Compound; Space group; System; Method; Substitution energy E_sub [eV]
Cs₄PtO₄; I4/m, #87; F_O defect, 1 in 16; HSE; -2.31